DFT results

According to hybrid DFT (HSE06), Ga2AlB2N5 [R3m] has a mean electron mass of 0.40 m_e.